Calculated properties

Within HSE06, Be2SnSiPAs3 (P1) is found to have a calculated energy gap of 1.4 eV.